Relaxed structures from a DFT study of these cases:
- Ag in place of one Al atom in the top plane of the Al-terminated NiAl(100) surface
- Ag in place of one Al atom 2.9 Å below the Al-terminated NiAl(100) surface
- Ag in place of one Al atom 5.7 Å below the Al-terminated NiAl(100) surface

They can include metastable forms, forms that only their symmetry keeps from distorting, and reference structures, such as a clean host or a free molecule. Many lattices were held, and may come from another functional. Learned potentials proposed many of the starting structures, and made any amorphous part.

A slab (1 Ag, 39 Al and 32 Ni atoms), relaxed in rev-vdW-DF2 with the first 24 atoms held:
72
Lattice="8.1419 0 0 0 8.1419 0 0 0 25" pbc="T T F"
Al 2.035 0 5.5
Al 6.106 0 5.5
Al 0 2.035 5.5
Al 4.071 2.035 5.5
Al 2.035 4.071 5.5
Al 6.106 4.071 5.5
Al 0 6.106 5.5
Al 4.071 6.106 5.5
Ni 0 0 6.939
Ni 4.071 0 6.939
Ni 2.035 2.035 6.939
Ni 6.106 2.035 6.939
Ni 0 4.071 6.939
Ni 4.071 4.071 6.939
Ni 2.035 6.106 6.939
Ni 6.106 6.106 6.939
Al 2.035 0 8.379
Al 6.106 0 8.379
Al 0 2.035 8.379
Al 4.071 2.035 8.379
Al 2.035 4.071 8.379
Al 6.106 4.071 8.379
Al 0 6.106 8.379
Al 4.071 6.106 8.379
Ni 2.032 2.036 9.834
Ni 6.109 2.036 9.834
Ni 0 4.073 9.838
Ni 4.071 4.074 9.834
Ni 2.034 6.106 9.838
Ni 6.108 6.107 9.838
Ni 0 8.14 9.838
Ni 4.071 8.139 9.834
Al 4.071 2.036 11.25
Al 0 2.036 11.261
Al 2.033 4.074 11.259
Al 6.109 4.074 11.259
Al 0 6.107 11.266
Al 4.071 6.107 11.261
Al 2.033 8.14 11.259
Al 6.109 8.14 11.259
Ni 4.071 0.008 12.669
Ni 2.043 2.036 12.669
Ni 6.099 2.036 12.669
Ni 0 4.073 12.69
Ni 4.071 4.064 12.669
Ni 2.034 6.107 12.691
Ni 6.108 6.107 12.691
Ni 0 8.14 12.69
Al 2.049 0.015 14.131
Al 6.093 0.015 14.131
Al 0 2.036 14.127
Al 4.071 2.036 14.138
Al 2.049 4.057 14.131
Al 6.093 4.057 14.131
Al 4.071 6.107 14.127
Al 0 6.107 14.169
Ni -0.001 0.039 15.564
Ni 0 4.032 15.565
Ni 2.075 6.107 15.565
Ni 6.068 6.107 15.564
Ni 4.07 0.004 15.664
Ni 2.038 2.036 15.663
Ni 6.102 2.036 15.666
Ni 4.071 4.069 15.664
Al 0 2.036 16.982
Al 4.07 2.037 16.987
Al 1.992 4.115 16.975
Al 6.15 4.116 16.976
Al 4.071 6.107 16.981
Al 1.992 8.099 16.975
Al 6.149 8.099 16.976
Ag 0 6.108 17.275

A slab (1 Ag, 39 Al and 32 Ni atoms), relaxed in rev-vdW-DF2 with the first 24 atoms held:
72
Lattice="8.1419 0 0 0 8.1419 0 0 0 25" pbc="T T F"
Al 2.035 0 5.5
Al 6.106 0 5.5
Al 0 2.035 5.5
Al 4.071 2.035 5.5
Al 2.035 4.071 5.5
Al 6.106 4.071 5.5
Al 0 6.106 5.5
Al 4.071 6.106 5.5
Ni 0 0 6.939
Ni 4.071 0 6.939
Ni 2.035 2.035 6.939
Ni 6.106 2.035 6.939
Ni 0 4.071 6.939
Ni 4.071 4.071 6.939
Ni 2.035 6.106 6.939
Ni 6.106 6.106 6.939
Al 2.035 0 8.379
Al 6.106 0 8.379
Al 0 2.035 8.379
Al 4.071 2.035 8.379
Al 2.035 4.071 8.379
Al 6.106 4.071 8.379
Al 0 6.106 8.379
Al 4.071 6.106 8.379
Ni 0 0.008 9.836
Ni 2.028 2.035 9.836
Ni 6.114 2.035 9.836
Ni 0 4.063 9.836
Ni 4.071 4.08 9.834
Ni 2.045 6.106 9.834
Ni 6.097 6.106 9.834
Ni 4.071 8.132 9.834
Al 4.071 2.036 11.235
Al 0 6.106 11.235
Al 0 2.035 11.309
Al 2.043 4.078 11.262
Al 6.099 4.078 11.262
Al 4.071 6.106 11.279
Al 2.042 8.135 11.262
Al 6.099 8.134 11.262
Ni 2.12 2.036 12.624
Ni 6.023 2.035 12.624
Ni 0 4.155 12.624
Ni 0 8.058 12.624
Ni 4.071 0.006 12.71
Ni 4.071 4.065 12.71
Ni 2.03 6.107 12.71
Ni 6.112 6.106 12.71
Al 4.071 6.106 14.132
Al 1.986 0.051 14.163
Al 6.155 0.05 14.163
Ag 0 2.035 14.205
Al 4.071 2.035 14.174
Al 1.987 4.02 14.163
Al 6.156 4.02 14.163
Al 0 6.106 14.173
Ni 4.072 4.092 15.589
Ni 2.056 6.107 15.587
Ni 6.085 6.106 15.587
Ni 4.071 8.121 15.59
Ni 2.151 2.036 15.825
Ni 5.992 2.034 15.825
Ni 0.001 4.186 15.823
Ni 8.141 8.027 15.822
Al 0.001 2.036 16.903
Al 2.086 4.124 17.032
Al 6.057 4.123 17.031
Al 4.071 6.106 17.034
Al 2.085 8.089 17.031
Al 6.056 8.088 17.033
Al 4.072 2.035 17.13
Al 8.141 6.107 17.129

A slab (1 Ag, 39 Al and 32 Ni atoms), relaxed in rev-vdW-DF2 with the first 24 atoms held:
72
Lattice="8.1419 0 0 0 8.1419 0 0 0 25" pbc="T T F"
Al 2.035 0 5.5
Al 6.106 0 5.5
Al 0 2.035 5.5
Al 4.071 2.035 5.5
Al 2.035 4.071 5.5
Al 6.106 4.071 5.5
Al 0 6.106 5.5
Al 4.071 6.106 5.5
Ni 0 0 6.939
Ni 4.071 0 6.939
Ni 2.035 2.035 6.939
Ni 6.106 2.035 6.939
Ni 0 4.071 6.939
Ni 4.071 4.071 6.939
Ni 2.035 6.106 6.939
Ni 6.106 6.106 6.939
Al 2.035 0 8.379
Al 6.106 0 8.379
Al 0 2.035 8.379
Al 4.071 2.035 8.379
Al 2.035 4.071 8.379
Al 6.106 4.071 8.379
Al 0 6.106 8.379
Al 4.071 6.106 8.379
Ni 0.08 0 9.787
Ni 3.991 0 9.787
Ni 6.106 2.116 9.787
Ni 6.106 6.026 9.787
Ni 2.035 2.045 9.858
Ni 0.01 4.071 9.858
Ni 4.061 4.071 9.858
Ni 2.035 6.097 9.858
Al 2.035 0 11.283
Ag 6.106 0 11.297
Al 4.1 2.007 11.286
Al 8.113 2.007 11.286
Al 2.035 4.071 11.282
Al 6.106 4.071 11.283
Al 4.1 6.135 11.286
Al 8.113 6.135 11.286
Ni 2.035 2.047 12.707
Ni 0.012 4.071 12.707
Ni 4.059 4.071 12.707
Ni 2.035 6.095 12.707
Ni 0.098 0 12.791
Ni 3.973 0 12.791
Ni 6.107 2.133 12.791
Ni 6.106 6.009 12.791
Al 6.106 0 14.133
Al 2.035 0 14.21
Al 0.017 2.052 14.187
Al 4.054 2.052 14.186
Al 2.035 4.071 14.188
Al 6.106 4.071 14.21
Al 0.017 6.09 14.187
Al 4.054 6.09 14.187
Ni 4.077 0 15.649
Ni 8.135 0 15.649
Ni 6.106 2.029 15.648
Ni 6.106 6.113 15.648
Ni 2.036 2.041 15.718
Ni 0.005 4.071 15.718
Ni 4.065 4.071 15.717
Ni 2.035 6.101 15.718
Al 2.035 0 17.047
Al 6.106 0.001 17.033
Al 4.089 2.018 17.047
Al 8.124 2.018 17.047
Al 6.106 4.071 17.047
Al 4.089 6.123 17.047
Al 8.124 6.124 17.047
Al 2.035 4.071 17.062
